Calculated properties

According to LAK on r²SCAN geometries, an O atom (bonded to 1 In and 2 Zn; 2.84 Å from the defect) at an O vacancy holding one H (charge -1; as H on metal; the missing O was bonded to 1 Ga and 2 Zn; nearest metals Ga at 1.8 Å, Zn at 2.3 Å, Zn at 2.7 Å, In at 3.1 Å and Ga at 3.8 Å) in low-density a-InGaZnO$_{4}$ model with ρ = 4.75 g·cm⁻³ (remark: such values missed their lab check; a learned potential made the glass; metals trap two of the electrons, and in HSE06 such forms are almost never as stable as charge +1) has a ¹⁷O quadrupolar coupling constant C_Q of 5.13 MHz.